Calculated properties

formula; space group; system; theory; remark; isotropic HFCC for ¹³C [MHz]; ¹³C anisotropic hyperfine parameter b (A∥ = a + 2b) [MHz]; net unpaired spin inside the atomic Voronoi polyhedron [electrons]
cubic diamond (carbon); -; substitutional Sc, charge 0, spin 1/2, about Cs symmetry, nucleus: C with 3 C at 1.46 to 1.51 Å and 1 Sc at 1.86 Å, with the most spin, mean of 2 alike; PBEsol on HSE06 geometries; -; 23.6; 33.8; 0.263
3C-SiC; F-43m; Pt on Si's site, 3C polytype, charge 0, spin 1, about Cs symmetry, nucleus: C with 4 Si at 1.88 to 1.89 Å, 4.76 Å from the atom with the most spin, mean of 4 alike, the lower in isotropic coupling's size of 2 such; DD-PBE0 on HSE06 geometries; the ground state is unsure; 4.41; 0.62; 0.011